{"compound": "cubic ZrCo₅", "space_group": "F4̄3m", "system": "-3.6% uniaxial strain along [111], other dimensions held", "method": "HSE", "magnetic moment per atom [μ_B/atom]": 1.28}
{"compound": "monoclinic CoFe₂Se₄", "space_group": "C2/m", "method": "optB88-vdW", "magnetic moment per atom [μ_B/atom]": 0.30}